Calculated properties

With r2SCAN+rVV10, we obtain for the reaction N-SiH2Cl* + NH2 → N-SiHCl* + NH3 (hydrogen abstraction by a radical; following N-H* + SiH2Cl2 → N-SiH2Cl* + HCl; the grafted Si is bonded to one NH of the surface) on β-Si3N4(0001) with respective NH2 and NH surface densities of 6.0 and 6.0 nm⁻² (simulation cell of area 1.50 nm²) (remark: not checked against measurements) an energy of the separated products relative to the separated reactants of -0.81 eV, a reaction energy ΔE_r before product desorption, referenced to the separated reactants of -1.04 eV and an energy of desorption of the volatile reaction product of 0.23 eV.
Calculations on the dissociation of adsorbed SiCl2CH3 into adsorbed CH3 and SiCl2 on the Si-terminated NiSi2(111) surface with harmonic transition-state theory on RPBE//rev-vdW-DF2 yield a base-10 logarithm of the forward reaction rate constant in s⁻¹ at 200 °C of -7.5, a base-10 logarithm of the forward reaction rate constant in s⁻¹ at 300 °C of -4.0, a base-10 logarithm of the forward reaction rate constant in s⁻¹ at 400 °C of -1.5 and a log10 of the reverse rate coefficient in s⁻¹ per surface site at 300 °C, for unit coverages of the reacting species of -2.6.
Calculations on wurtzite AlN with Gd on 33.3% of the cation sites ((0001) film at +2% biaxial strain, one quasi-random Al32Gd16N48 cell) with HSE06 on r2SCAN+rVV10 geometries (remark: this method missed its lab check; 4f levels left out) yield a theoretical energy gap (counting any defect levels) of 3.52 eV.
Calculations on an iron atom occupying a hafnium lattice site in monoclinic hafnia (space group P21/c, #14) (charge state -1, 5 unpaired electrons) with PBEsol yield a d(Fe–O) to the closest O atom of 1.95 Å, a bond-stretching force constant k between Fe and its nearest O neighbor of 4.5 eV/Å², a Fe–O distance to the 2nd nearest O atom of 1.95 Å, a radial Fe–O force constant k_r (2nd closest neighbouring O atom) of 4.0 eV/Å², a separation between iron and its 3rd closest neighbouring oxygen atom of 2.08 Å and a Fe–O stretching force constant for the 3rd nearest O atom of 1.6 eV/Å².
With HSE06, we obtain for a chlorine atom occupying a carbon lattice site complexed with a hydrogen interstitial in 4H-silicon carbide (space group P63mc, #186) (4H polytype, charge +1, spin 1/2, on the quasi-cubic site of C, about C1 symmetry, nucleus: Si with 4 C at 1.87 to 1.90 Å, 3.31 Å from the atom with the most spin) (remark: the isotropic part lacks core polarization) a weakest principal silicon-29 hyperfine coupling of -58.7 MHz, a median-magnitude eigenvalue of A(²⁹Si) of -58.8 MHz and a ²⁹Si A-tensor eigenvalue of greatest magnitude of -66.5 MHz.
Calculations on the rock-salt phase of AlN containing 4.17 at.% Ti (cation basis) and 4.17 at.% C (anion basis) (zero stress, one Al46Ti2C2N46 special quasirandom structure (SQS)) with r2SCAN (remark: not checked against measurements) yield a lattice parameter a of 4.059 Å.
With ωB97M(2)//PBE0-D3(BJ), we obtain for the gas-phase reaction Hf(OMe)4(thf) → Hf(OMe)4 + THF (thf: tetrahydrofuran) (remark: not checked against measurements) a bond-breaking enthalpy at 298 K of 56.6 kJ mol⁻¹.
Calculations on CaF2-type cobalt disilicide with r2SCAN + spin-orbit coupling (remark: not checked against measurements) yield a spin-summed Fermi surface area of 32.7 Å⁻², a mean Fermi velocity v_F of 8.17 ×10⁵ m/s and a N(E_F) of 0.320 states/(eV atom).
Calculations on an Ru atom added to borophosphosilicate glass (3 B : 2 P : 14 Si) (q = +1, cell-to-cell mean) with r2SCAN (remark: the glass is a bond-switching model) yield a Q_Bader(Ru) at the initial minimum of the migration path of 0.81 e, a net spin moment at the start of migration of 3 μB, a nearest-neighbour distance of Ru in the initial state of migration of 2.20 Å and a network deformation energy of the glass in the initial configuration of the diffusion hop of 0.33 eV.
Calculations on interstitial H in HfSiO4 (space group I41/amd) (charge 0, spin 1/2, about C2 symmetry, nucleus: Si with 4 O at 1.63 to 1.64 Å, 1.91 Å from the atom with the most spin, mean of 2 alike) with r2SCAN on HSE06 geometries (remark: this charge is never the stable one) yield a site spin magnetisation (Voronoi-cell integration) of 0.000 electrons.
Calculations on antipolar orthorhombic (Pbca) HfO2 with Gd on 3.12% of the cation sites and Nb on 3.12% of the cation sites (stress-free, one quasi-random Hf30GdNbO64 cell) with PBEsol (remark: not checked against measurements) yield a pseudocubic short-axis length of 4.999 Å, an intermediate pseudocubic lattice parameter of 5.054 Å and a longest pseudocubic axis of 5.224 Å.
With r2SCAN ΔSCF, we obtain for a Zn atom (neighbours O at 1.90, 1.95 and 2.02 Å; H at 1.68 Å; nearest metal Zn at 2.63 Å; 1.68 Å from the defect) at interstitial H (charge -1; as H on metal; nearest metals Zn at 1.7 Å, Zn at 1.7 Å, In at 2.5 Å, Ga at 3.0 Å and Zn at 3.2 Å) in a-In–Ga–Zn–O with cation ratio In:Ga:Zn = 2:1:1 (remark: not checked against measurements; a learned potential made the glass; usually not the lowest form at this charge; without the cell's charged background, about 0.2 eV higher per unit of positive charge) a Zn 2p core-level shift (CLS) from the mean Zn binding energy in the pristine film of -0.52 eV.
Calculations on the reaction [C2H2N3]* + HfCp(NMe2)3 → NMe2* + [C2H2N3]Hf(C5H5)(NMe2)2 (HfCp(NMe2)3 = (cyclopentadienyl)tris(dimethylamido)hafnium) at a full inhibitor layer of 1,2,4-triazole (bound by triazole + OH* → C2H2N3* + H2O; 3.4 per nm²) on amorphous SiO2 with 4.1 OH per nm² (1.45 nm² cell, gas at 10 Pa) with transition-state theory on optB88-vdW//r2SCAN+rVV10 (remark: not checked against measurements; a higher saddle may lie on the way; an unconfirmed saddle; one patch of a glass that a learned potential made; the by-product is still bonded; the separated products may be too high; the slab has a lower form; with estimated vibrations) yield a log10 of the site-normalised net rate (s⁻¹) at 150 °C, parallel reactions not considered of 3.8, a log10 of the site-normalised net rate (s⁻¹) at 250 °C, parallel reactions not considered of 2.5 and a log10 of the site-normalised net rate (s⁻¹) at 350 °C, parallel reactions not considered of 1.4.
With PBE0-D3(BJ)/SMD//B3LYP-D4, we obtain for the aqueous cleavage of the Si-O bond of Si(CH3)3-OSi(OH)3 (a cluster model of a silylated oxide or low-k film) by OH⁻ with N(CH3)4⁺ (3 extra explicit H2O, [preassociated etchant] = 1 M, associative mechanism) (remark: this method missed its lab check) a largest free energy barrier at 25 °C measured from the reactants or any preceding minimum of 92.0 kJ mol⁻¹ and a log10 of the reaction rate per bond in 1/s from the Eyring equation at 25 °C with the preassociated etchant complex at 1 M of -3.3.
With ωB97M-V//ωB97X-D3(BJ), we obtain for the gas-phase dissociative electron attachment e⁻ + GeMe3Et → GeMe3 + C2H5⁻ (remark: not checked against measurements) a 0 K thermochemical limit for the reaction of 3.51 eV.
With ωB97M-V//ωB97X-D3(BJ), we obtain for the gas-phase reaction SiCl3(CH2CH2CH3) + cyclo[OSiH2OSiH2] → SiCl2(CH2CH2CH3)(OSiH2OSiH2Cl) (second reactant: a molecular model of a siloxane ring of two Si; surface modeled: silica) (remark: not checked against measurements) a 298 K reaction enthalpy of -157.4 kJ mol⁻¹, a Gibbs free energy change for the reaction at 100 °C and 1 bar of -100.9 kJ mol⁻¹, a Gibbs free energy change for the reaction at 200 °C and 1 bar of -83.9 kJ mol⁻¹, a Gibbs free energy change for the reaction at 300 °C and 1 bar of -66.8 kJ mol⁻¹ and a Gibbs free energy change for the reaction at 400 °C and 1 bar of -49.5 kJ mol⁻¹.
With r2SCAN-D4//ωB97X-D3(BJ), we obtain for gaseous Ge(SiMe3)Cl3 (name: trichloro(trimethylsilyl)germane) (remark: not checked against measurements) an adiabatic IP of 8.88 eV, an adiabatic electron affinity E_ea of 1.31 eV and a vertical detachment energy of the anion of 2.99 eV.
With rev-vdW-DF2//r2SCAN+rVV10, we obtain for the reaction Hf* + F* + HBr(g) → HfBr* + HF(g) at a top Hf atom (originally bonded to 6 F) on HfF4(100) (cell area 1.52 nm²) (remark: not checked against measurements) a ΔE_uptake of the ligand of 0.27 eV.
Calculations on Y5Ge4 (space group Cmce, #64) (relaxed using the r2SCAN functional, b the shortest axis and a the longest) with r2SCAN yield a Sharvin conductance per unit area through the (001) plane of 0.260 ×10¹⁵ S/m², a Sharvin conductance per unit area through the (100) plane of 0.0594 ×10¹⁵ S/m², a Sharvin conductance per unit area through the (010) plane of 0.253 ×10¹⁵ S/m², a Sharvin conductance per unit area through the (110) plane of 0.226 ×10¹⁵ S/m², a Sharvin conductance per unit area through the (101) plane of 0.235 ×10¹⁵ S/m² and a Sharvin conductance per unit area through the (011) plane of 0.266 ×10¹⁵ S/m².
With r2SCAN+rVV10, we obtain for rutile-phase TiO2 containing 1 Zn in place of Ti and 1 vacant O site per 12 formula units (most favorable arrangement found, cell and ions relaxed, space group Pm, axes referred to ideal rutile, a ≤ b) (remark: this method missed its lab check; the cell is polar, so this may be a frozen ferroelectric's response; undoped rutile TiO2 comes out much too soft) a soft-mode frequency ω_s in the a direction of 78 cm^-1, a b-axis soft-mode frequency of 78 cm^-1, a soft-mode frequency along the c axis of 40 cm^-1, a Δε_soft/ε_ion along a of 0.15, a soft-mode fraction of the ionic dielectric constant along b of 0.15 and a soft-mode dielectric strength normalised to the sum over all polar phonons (E ∥ c) of 0.29.
Calculations on h-AlN (layers fixed flat) with 33.3% Sc on the cation sublattice in fully substituted c-axis columns (σ = 0, Al32Sc16N48 supercell) with r2SCAN (remark: not checked against measurements) yield an E − E_wz of 119.1 meV per formula unit.
Calculations on the reaction HfCp(NMe2)3 → C11H22HfN3* + H* (by C-H scission; HfCp(NMe2)3 = (cyclopentadienyl)tris(dimethylamido)hafnium) at a full inhibitor layer of 1,3-dimethylimidazol-2-ylidene (bound by IMe → C5H7N2* + ½ H2; 3.4 per nm²) on clean tungsten (110) surface (1.48 nm² supercell, gas pressure 10 Pa) with transition-state theory on rev-vdW-DF2//r2SCAN+rVV10 (remark: not checked against measurements; a product has no bond to the surface, and might desorb; an unconfirmed saddle; with estimated vibrations) yield a log10 of the rate constant of the reverse reaction in s⁻¹ at 250 °C of 2.2.
Calculations on the gas-phase reaction Hf(MeCp)2(CH3)2 + Si(OH)2(OSiH3)2 → Hf(OSi(OH)(OSiH3)2)(MeCp)(CH3)2 + MeCpH (second reactant: a molecular model of a geminal silanol; surface modeled: silica; MeCpH: 1-methylcyclopentadiene) with transition-state theory with Eckart tunneling on ωB97M-V//ωB97X-D3(BJ) (remark: not checked against measurements; part of the path wasn't followed, so the barrier may be higher) yield a log10 of the ratio of reaction rate to collision rate at 100 °C in the high-pressure limit of -14.1, a log10 of the ratio of reaction rate to collision rate at 200 °C in the high-pressure limit of -12.8, a log10 of the ratio of reaction rate to collision rate at 300 °C in the high-pressure limit of -12.0 and a log10 of the ratio of reaction rate to collision rate at 400 °C in the high-pressure limit of -11.4.
Calculations on an isolated N⁰–Zr⁰ atom pair (lowest-lying state found, central collision (b = 0), energy in the centre-of-mass frame) with scalar-relativistic Hartree-Fock (remark: not checked against measurements) yield a distance of closest approach at 1000 eV of 0.4164 Å and a distance of closest approach at 3000 eV of 0.2686 Å.